alpha-Al2O3 (R-3c), silicon-vacancy pair (SiAl–VO), spin-1/2 center with charge -2 and roughly C1 symmetry by hybrid DFT (HSE06) → total spin population on the Al atoms 0.11 electrons, total spin population on the O atoms 0.30 electrons, total spin population on the Si atoms 0.58 electrons